First-principles data

We ran HSE on CuZrF6 (space group P-1, triclinic) and found that its high-frequency dielectric constant is 2.22, its refractive index n is 1.49, its Δn is 0.028, its R (below E_g) is 0.039 and its electronic dipole polarizability is 7.89 Å³ per formula unit.
When LaHfTaO6 (space group P-31c) is calculated with r²SCAN, the static dielectric constant is 24.6.
When hole carriers in scheelite-type KIO4 is calculated with HSE06 with spin–orbit coupling (remark: The holes are so heavy that they may hop rather than move in bands, which the calculation assumes), the thermopower at 300 K for a doping level of 1e+18 cm⁻³ is 850 μV/K, the thermopower at 300 K for a doping level of 1e+19 cm⁻³ is 652 μV/K, the thermopower at 300 K for a doping level of 1e+20 cm⁻³ is 453 μV/K and the thermopower at 300 K for a doping level of 1e+21 cm⁻³ is 254 μV/K.
We ran HSE06 with spin–orbit coupling on electrons in KTlO2 (space group R-3m) and found that its thermopower at 300 K for a doping level of 1e+18 cm⁻³ is -349 μV/K, its thermopower at 300 K for a doping level of 1e+19 cm⁻³ is -165 μV/K and its thermopower at 300 K for a doping level of 1e+20 cm⁻³ is -47 μV/K.